At the WC level, Ba₂MgSeO₆ (#225) shows a calculated maximum bandgap in the neighbourhood of the Fermi energy of 1.893 eV and a calculated gap between the highest occupied and lowest unoccupied levels of 0.739 eV.